Computed values

MgZn5S6 (P3m1) by PBEsol → lowest zone-center optical phonon frequency (negative if imaginary) 37.07 cm-1, average κL at 300 K 21.16 W/m·K, lattice contribution to the thermal conductivity normal to the c axis at 300 K 24.29 W/m·K, average lattice thermal conductivity of the isotopically pure crystal at 300 K 22.49 W/m·K
LiLu2NbO6 (#146) by LDA (remark: doubtful: it includes the strain energy of another functional's geometry) → E_f -3.4 eV per atom
Ag2AlBTe4 (I-4) by PBEsol → highest zone-center phonon frequency of the computed cell 492.7 cm-1
MoRu2Ni2 (#107) by PET-OMat-S (machine-learned potential) (remark: without LO-TO splitting) → highest Γ-point phonon frequency 239 cm-1
Sn3Si4C3 (#160), biaxial ε∥ = +3%, (0001) plane by PET-OMat-S (machine-learned potential) → strain-induced change in total energy 13.96 meV atom⁻¹, average of the two in-plane principal stresses (tension taken as positive) 4.020 GPa
hexagonal Sb2Te (#164) by LDA → DOS near EF (about ±0.2 eV) 0.065 states/eV per atom
ordered Na2Se0.75S0.25 (#221) by PBEsol → aggregate shear-wave velocity VS 2.532 km/s, θD from the mean sound velocity 286.3 K
BaCo2As2 (#69) by PBEsol+SOC → DOS near EF (about ±0.4 eV) 0.856 states/eV per atom